crystal; symmetry; case; theory; remark; highest phonon wavenumber at q = 0 (without LO–TO splitting) [cm-1]
monoclinic ordered Cd0.75Zn0.25O; Pm; +5.4% shear, axes [001] and [010]; SOGGA11; without LO-TO splitting; 453
trigonal MgCd2S3; P-3m1; -; PET-OMAD-S (machine-learned potential); without LO-TO splitting; 304
monoclinic Sn6S5Se; C2/m; with the lattice vectors of Pb6S5Se; r2SCAN; "doubtful: the cells may differ in a second way, such as a distortion that only some of them made, so their differences needn't come from the stated change; without LO-TO splitting"; 209
tetragonal PtPd2Cd; P4/mmm; -; rev-vdW-DF2; without LO-TO splitting; 200
monoclinic Ra2LuBiO6; C2/m; with the lattice vectors of Ra2LaBiO6; PBEsol; without LO-TO splitting; 568
tetragonal TiPt2Ni; P4/mmm; with the lattice vectors of ZrPt2Ni; SevenNet-l3i5 (machine-learned potential); without LO-TO splitting; 179
CsRb2LaI6; R3; -; r2SCAN; without LO-TO splitting; 129
ZrCo3B; Pm-3m; -; PBEsol; without LO-TO splitting; 692